amorphous InZnO_x (In/Zn = 1/1), Zn atom (bonded to 5 O at 2.02 to 2.10 Å), non-defective cell, melt-quench realization 1; HSE06 on r2SCAN geometries (remark: such values missed their lab check; a learned potential made the glass); ⁶⁷Zn quadrupolar coupling constant C_Q 12.9 MHz
Au2Be (I4/mmm); DFT-r2SCAN (remark: not checked against measurements); areal ballistic conductance for transport normal to the (001) plane 0.847 ×10¹⁵ S/m²; areal ballistic conductance for transport normal to the (100) plane 0.870 ×10¹⁵ S/m²; areal ballistic conductance for transport normal to the (110) plane 0.842 ×10¹⁵ S/m²; areal ballistic conductance for transport normal to the (101) plane 0.860 ×10¹⁵ S/m²; areal ballistic conductance for transport normal to the (111) plane 0.859 ×10¹⁵ S/m²; orientation-averaged ballistic conductance per unit area 0.865 ×10¹⁵ S/m²
gas-phase reaction SiHEt3 → SiHEt2 + Et; a collision-limit estimate on PBE0-D3(BJ) (remark: not checked against measurements); log10 k_∞ (s⁻¹), upper bound, 200 °C -17.7; log10 k_∞ (s⁻¹), upper bound, 300 °C -11.0; log10 k_∞ (s⁻¹), upper bound, 400 °C -6.3
CH3CH(CH3)O(ads) → CH3C(CH3)O(ads) + H(ads) on the Rh(111) surface; RPBE//rev-vdW-DF2 (remark: not checked against measurements); reaction energy relative to isolated adsorbed species, without coadsorbate interactions 0.15 eV
hydrogenated amorphous silicon carbonitride (SiCN:H) with 39% H (modelled as Si36N22C28H54), reaction Si-H + NH3 → Si-NH2 + H2 of one molecule with one Si-H bond, at one 1.47 Å bond picked as typical, with the attacked Si bonded to 1 H and 3 N, and the leaving H to 1 Si, in the product; r2SCAN+rVV10 (remark: the glass is a bond-switching model); r(Si_attacked–N_molecule) 1.71 Å
dissociative electron capture by Ni(PF3)4 in the gas phase giving Ni(PF3)3 + PF3⁻; r2SCAN-D4//ωB97X-D3(BJ) (remark: not checked against measurements); thermodynamic threshold energy at 0 K 1.97 eV
second transition state in the aqueous cleavage of the Ge-Ge bond of GeH(GeH3)(SiH3)-GeH3 (a cluster model of SiGe) by water, 3 further explicit waters, in pure water, direct path with no adduct; at this point: Ge-O breaks and H transfer; B3LYP-D4/C-PCM; distance between the central Ge and the leaving Ge 4.048 Å; magnitude of the imaginary vibrational frequency 1050 cm^-1
the aqueous cleavage of the Si-N bond of Si(OH)3-NH2 (a cluster model of silicon nitride) by acid hydrolysis with H3O⁺, 1 further explicit water, etchant at 1 mol/L, associative path; PBE0-D3(BJ)/SMD//B3LYP-D4 (remark: this method missed its lab check; with so few waters the separated reactants lie too high, so the etchant seems too reactive); free energy of the pre-reaction complex with respect to the isolated reactants at 25 °C -31.9 kJ mol⁻¹; relative Gibbs energy of TS1 (Si-O formation, 25 °C, separated reactants taken as zero) -18.1 kJ mol⁻¹; ΔG_IM relative to the sum of the isolated reactants (adduct intermediate, T = 25 °C) -27.5 kJ mol⁻¹; relative Gibbs energy of TS2 (Si-N cleavage and H transfer, 25 °C, separated reactants = 0) 9.3 kJ mol⁻¹; G(product complex) − G(separated reactants) at 25 °C -91.6 kJ mol⁻¹
monoclinic hafnium oxide, Ti_i; DFT-HSE06 (remark: a lower state may be missing; this method missed its lab check); q_max (stable charge states) 4 e
Cs + La system (two neutral atoms in free space), lowest electronic state found, relative to the separated-atom limit; scalar-relativistic CCSD(T) (remark: not checked against measurements); interatomic potential at 1.5 Å 69.39 eV; interatomic potential at 1.6 Å 49.51 eV; interatomic potential at 1.8 Å 25.81 eV; interatomic potential at 2 Å 13.42 eV; interatomic potential at 2.2 Å 6.748 eV; interatomic potential at 2.4 Å 3.206 eV
silicon (Si), Al_Si-C_i complex, global-minimum configuration found for each charge state; DFT-HSE06; formation energy relative to the unstrained crystal at -1.5% hydrostatic volume strain, defect charge 0 105 meV; formation energy relative to the unstrained crystal at +1.5% hydrostatic volume strain, defect charge 0 -104 meV; formation energy shift for q = 0 under -2% in-plane biaxial strain on (001), energetically preferred orientation -130 meV; formation energy shift for q = 0 under +2% in-plane biaxial strain on (001), energetically preferred orientation -338 meV; strain-induced shift in formation energy for the lowest-energy defect orientation, uniaxial stress along [110], -1% strain, q = 0 -104 meV; strain-induced shift in formation energy for the lowest-energy defect orientation, uniaxial stress along [110], +1% strain, q = 0 -80 meV
C substituting for one Si atom at a depth of 4.6 Å in Si-terminated NiSi2(111), relaxed C position: off-site; r2SCAN+rVV10 on rescaled rev-vdW-DF2 geometries (remark: the same calculation in rev-vdW-DF2 missed its lab check on pure metals; a whole plane shifted sideways, so it may depend on the slab's size); substitution energy E_subst with CH4 gas minus 2 H2 as the C source and solid Si as the Si sink 5.32 eV